A (101) film of Mg2PdSn2 (about 9 Å thick (on the ordered crystal's own axes), with Zn for the outermost Mg) was studied in DFT-r2SCAN, where its DOS within ~0.2 eV of E_F equals 0.204 states/eV per atom.
Within DFT (LDA), the (100) face of CrSi (chromium monosilicide) in No. 129 (slab thickness = 10.5 Å) is found to have a DOS within ~0.2 eV of E_F of 0.721 states/eV per atom, a spin polarisation near the Fermi level of 16.68 % and a largest local magnetic moment (spin contribution) of 2.385 μB.
Within DFT-r2SCAN, the (100) face of Ag₂InSr₂ in No. 15 (slab thickness = 15.4 Å) is found to have a DOS within ~0.2 eV of E_F of 0.574 states/eV per atom.
Within DFT-PBEsol, the (110) surface of La4PdAg3 in P4/mmm (5.3 Å film) is found to have a DOS within ~0.2 eV of E_F of 1.354 states/eV per atom.
Within DFT-HSE06, the (100) face of Co₂Ga₂Sr in No. 129 (slab thickness = 4.2 Å) is found to have a DOS within ~0.2 eV of E_F of 0.195 states/eV per atom, a spin polarisation near the Fermi level of 27.89 % and a largest local magnetic moment (spin contribution) of 1.965 μB.
The (110) face of Ba₂EuO₆Re in No. 225 (slab thickness = 11.9 Å) was studied in DFT-PBEsol (remark: not the ground state), where its DOS within ~0.2 eV of E_F equals 0.576 states/eV per atom, its spin polarisation near the Fermi level equals 36.11 % and its largest local magnetic moment (spin contribution) equals 6.411 μB.
Within DFT-r2SCAN, the (11-20) surface of ScNi2Sb in P63/mmc (10.5 Å film) is found to have a DOS within ~0.2 eV of E_F of 0.586 states/eV per atom.
The (10-10) face of Al₃Sc₂Zn in No. 194 (slab thickness = 9.2 Å) was studied in r2SCAN+rVV10, where its DOS within ~0.2 eV of E_F equals 0.788 states/eV per atom.
Within r2SCAN+SOC, the (100) face of IrLaP₂Ru in No. 129 (slab thickness = 8.4 Å) is found to have a DOS within ~0.2 eV of E_F of 0.554 states/eV per atom.
Within TASK, Ni₂RhSc₄ in No. 166 is found to have a DOS within ~0.2 eV of E_F of 0.463 states/eV per atom.
Within r2SCAN+rVV10, the (001) face of CrNi₂ in No. 139 (slab thickness = 21.3 Å) is found to have a DOS within ~0.2 eV of E_F of 1.169 states/eV per atom.
Within DFT-r2SCAN, Pd₂Te₃ in No. 148 is found to have a DOS within ~0.2 eV of E_F of 0.557 states/eV per atom.
W2ReS3Se3 in Cm was studied in MS-B86bl, where its DOS within ~0.2 eV of E_F equals 0.514 states/eV per atom.
Within DFT-HSE06, the (100) face of Al₂CaCu₂ in No. 129 (slab thickness = 6.2 Å) (remark: doubtful) is found to have a DOS within ~0.2 eV of E_F of 0.266 states/eV per atom.
Within HSE12+SOC, the (110) surface of Ti2NbCN2 in I4mm (6.4 Å film) (remark: doubtful) is found to have a DOS within ~0.2 eV of E_F of 0.250 states/eV per atom.
Within DFT (LDA), the (100) face of BaGe₂NiRu in No. 119 (slab thickness = 8.1 Å) is found to have a DOS within ~0.2 eV of E_F of 0.591 states/eV per atom.
The (100) face of Au₃Hf₂ in No. 129 (slab thickness = 8.8 Å) was studied in DFT-PBEsol, where its DOS within ~0.2 eV of E_F equals 0.578 states/eV per atom.
A (110) thin film of HfMoNiTi (≈9 Å thick, Ni → Fe substitution at the outermost Ni sites) was studied in DFT-r2SCAN (remark: doubtful), where its DOS within ~0.2 eV of E_F equals 0.851 states/eV per atom, its spin polarisation near the Fermi level equals -21.30 % and its largest local magnetic moment (spin contribution) equals 2.664 μB.
The (010) face of BiSc₆Se₃ in No. 11 (slab thickness = 3.8 Å) was studied in DFT-r2SCAN, where its DOS within ~0.2 eV of E_F equals 1.202 states/eV per atom.
The (10-10) surface of MgLaCu2Ga2 in P-3m1 (11.0 Å film) was studied in BLYP, where its DOS within ~0.2 eV of E_F equals 0.670 states/eV per atom.
Within DFT-r2SCAN, Al₂AuTi₃ in No. 123 is found to have a DOS within ~0.2 eV of E_F of 0.874 states/eV per atom.
The (10-10) surface of TiTa6Nb2 in P-3m1 (8.0 Å film) was studied in optB88-vdW, where its DOS within ~0.2 eV of E_F equals 1.439 states/eV per atom.
The (110) surface of NbRuNiAl in F-43m (8.6 Å film) was studied in DFT-PBEsol, where its DOS within ~0.2 eV of E_F equals 0.764 states/eV per atom.
Within r2SCAN+D3(BJ), CNbSe₂Ta in No. 156 is found to have a DOS within ~0.2 eV of E_F of 0.195 states/eV per atom.
The (101) surface of L10 VIr in P4/mmm (8.7 Å film) was studied in r2SCAN+D3(BJ)-ATM, where its DOS within ~0.2 eV of E_F equals 0.796 states/eV per atom.
Within DFT-HSE06, the (110) face of CoIr₈ in No. 139 (slab thickness = 11.4 Å) is found to have a DOS within ~0.2 eV of E_F of 0.756 states/eV per atom.
Pt₃V₂ in No. 139 was studied in TM, where its DOS within ~0.2 eV of E_F equals 0.716 states/eV per atom.
Within DFT-PBEsol, the (100) surface of MnPt2Cu6 in C2/m (5.3 Å film) (remark: not the ground state) is found to have a DOS within ~0.2 eV of E_F of 0.425 states/eV per atom, a spin polarisation near the Fermi level of -18.03 % and a largest local magnetic moment (spin contribution) of 3.575 μB.
Within DFT-HSE06, the (311) surface of Te in Pm-3m (10.5 Å film) is found to have a DOS within ~0.2 eV of E_F of 0.379 states/eV per atom.
hexagonal Pt₃U was studied in MVS, where its DOS within ~0.2 eV of E_F equals 1.051 states/eV per atom, its spin polarisation near the Fermi level equals 80.38 % and its largest local magnetic moment (spin contribution) equals 2.139 μB. In experiments on it, the ordered moment is 0.02 μB (for U, neutron diffraction).
HfN₅NbZr₃ in No. 44 was studied in DFT (LDA), where its DOS within ~0.2 eV of E_F equals 0.363 states/eV per atom.
The (001) face of ZrB₁₂ (zirconium dodecaboride) in No. 225 (slab thickness = 3.7 Å) was studied in DFT-HSE06, where its DOS within ~0.2 eV of E_F equals 0.364 states/eV per atom.